DFT results

| compound | system | theory | remark | result |
|---|---|---|---|---|
| interstitial H in amorphous In-Ga-Zn-O with an In:Ga:Zn atomic ratio of 1:1:2 | simulation cell of 162 atoms, sample ID 1, Fermi level at the conduction band bottom, energies vs. ½H2 | HSE06 | a learned potential made the glass; not checked against measurements | formation energy at the most stable site in charge state +1 -0.84 eV; formation energy E_f at the most favorable site for charge -1, with the -1 state restricted to the hydride 0.62 eV |
| SiF2I2 adsorbed on Si-terminated NbSi2(10-12) | - | detailed balance with unit sticking on optB88-vdW//rev-vdW-DF2 | the same calculation in rev-vdW-DF2 missed its lab check on binding energies | desorption rate constant at 200 °C, log10(k/s⁻¹) 11.2; desorption rate constant at 300 °C, log10(k/s⁻¹) 12.1; desorption rate constant at 400 °C, log10(k/s⁻¹) 12.7 |